When the aqueous equilibrium [In(OH)3(H2O)3] ⇌ [In(OH)4(H2O)]⁻ + H2O + H⁺ is calculated with r2SCAN-D4/SMD//B3LYP-D4 with 12 explicit outer waters (remark: the same calculation in ωB97M-V/SMD missed its lab check; the method's mean absolute error on like measurements is 2.6 log units), the acid dissociation constant (pKa) at 25 °C is 11.7. We ran ωB97M-V/C-PCM//B3LYP-D4 with no outer waters and a literature proton hydration energy on [Fe(OH)3(H2O)]⁻ = [Fe(OH)4]²⁻ + H⁺ (aqueous) (remark: the same calculation in ωB97M-V/SMD missed its lab check) and found that its acid dissociation constant (pKa) at 25 °C is 20.3. When the reaction [MoOCl(OH)2(H2O)2](aq) ⇌ [MoOCl(OH)3(H2O)]⁻(aq) + H⁺(aq) is calculated with LC-ωPBE-D3(BJ)/SMD//B3LYP-D4 with no outer waters and a literature proton hydration energy (remark: the same calculation in ωB97M-V/SMD missed its lab check; the method's mean absolute error on like measurements is 4.1 log units), the acid dissociation constant (pKa) at 25 °C is 4.5. When [NbOCl(OH)3(H2O)]⁻ = [NbOCl(OH)4]²⁻ + H⁺ (aqueous) is calculated with ωB97M-V/C-PCM//B3LYP-D4 with no outer waters and a literature proton hydration energy (remark: the same calculation in ωB97M-V/SMD missed its lab check), the acid dissociation constant (pKa) at 25 °C is 10.0.